{"formula": "a-InGaZnO₄ at a low density of 5.53 g/cm³", "case": "O atom (bonded to 2 In and 1 Zn; 3.54 Å from the defect) at interstitial H (charge +1; as a hydroxyl; nearest metals In at 2.6 Å, In at 2.6 Å, Ga at 2.8 Å, Zn at 3.1 Å and In at 3.1 Å)", "xc": "r2SCAN", "remark": "not checked against measurements; a learned potential made the glass; includes a lasting rearrangement of the glass; without the cell's charged background, about 0.2 eV higher per unit of positive charge; with the core hole its sign may differ", "initial-state O 1s binding energy relative to the average for oxygen in the defect-free film [eV]": -0.18, "initial-state O 1s core-level binding energy shift relative to the same atom in the defect-free structure [eV]": -0.01}